DFT results

1. Ba2ScBi6 (Fm-3m): r2SCAN+rVV10 crystallographic density D_x 8.57 g/cc, decomposition energy ΔE_d (compound minus competing phases) 211 meV per atom, E_coh 3.18 eV/atom, DOS at the Fermi level 0.79 per eV per atom
2. (Br2O)(Cl2O) (Imma): rev-vdW-DF2 crystallographic density D_x 3.32 g/cc, decomposition energy ΔE_d (compound minus competing phases) 254 meV per atom
3. N2S3Cl2 (P21): PBE+D3 crystallographic density D_x 2.10 g/cc
4. SrSnN2 (R-3m): DFT (r2SCAN) crystallographic density D_x 6.73 g/cc, decomposition energy ΔE_d (compound minus competing phases) 78 meV per atom